First-principles data

DFT (r2SCAN) gives CrCo12Sn3 (P4/mmm) a net magnetization of 1.17 μB/atom.